Computed values

Compound; Case; Theory; Remark; out-of-plane component of the cation–anion relative polar displacement for cation layer 2 [angstrom]; out-of-plane component of the cation–anion relative polar displacement for cation layer 3 [angstrom]; out-of-plane component of the cation–anion relative polar displacement for cation layer 4 [angstrom]; out-of-plane component of the cation–anion relative polar displacement for cation layer 5 [angstrom]; out-of-plane component of the cation–anion relative polar displacement for cation layer 6 [angstrom]; out-of-plane component of the cation–anion relative polar displacement for cation layer 7 [angstrom]
ferroelectric Pca2_1 Hf0.5Zr0.5O2(001) film sandwiched between Ta-terminated TaN(111) electrodes under short-circuit conditions; 8 cation planes thick, ordered alloy, rock-salt TaN strained to fit the film, abrupt single-domain model, polarization counted from cubic fluorite, with 1/2 O removed and 1/2 F added for each outermost cation at its top interface, polarized toward the top interface, planes counted from the interface that the polarization points away from; r2SCAN+rVV10; "not checked against measurements; an electrode reconstructed"; 0.31; 0.32; 0.32; 0.32; 0.33; 0.32